First-principles data

Experiment gives TiO2 (phase not stated) a density of 4.26 g/cm³.
Q: What does GGA-PBEsol give for TiO2 (space group P42/nmc)?
A: The a-axis lattice constant is 3.366 Å, the unit-cell parameter c is 5.120 Å, the volumetric mass density is 4.572 g/cm3, the average nearest-neighbour interatomic distance is 1.891 Å, the shortest Ti nearest-neighbour distance is 1.891 Å and the distance from Ti to its farthest first-shell neighbor is 1.891 Å.

Task: estimate the GGA-PBE result for TaNbN2 (space group P-6m2).
Answer: a-axis lattice constant 2.976 Å, unit-cell parameter c 5.598 Å, volumetric mass density 11.67 g/cm3, average nearest-neighbour interatomic distance 2.213 Å, shortest N nearest-neighbour distance 2.211 Å and distance from N to its farthest first-shell neighbor 2.222 Å